Computed values

## Cu4SnO4 (space group P2/c)
r²SCAN+rVV10 results
volume: 13 A^3/atom

## Bi2IrVTe6 (space group R3)
r²SCAN+rVV10 results
volume: 30 A^3/atom

## Na2Ca6Mg3MnIr4O24 (space group P-1)
r²SCAN results
volume: 11 A^3/atom

## Au2(Se2)2(S2O6) (space group C2/m), NM calculation
r²SCAN+rVV10 results
volume: 18 A^3/atom